Calculated properties

Ag1 Bi2 Cu1 S2 Te2 [C2, #5] by HISS → calculated smallest direct gap 1.057 eV
Cu1 In1 Sn1 [F-43m, #216] by r2SCAN+D3(BJ) (remark: doubtful: it includes the strain energy of another functional's geometry) → energy of formation -0.02 eV per atom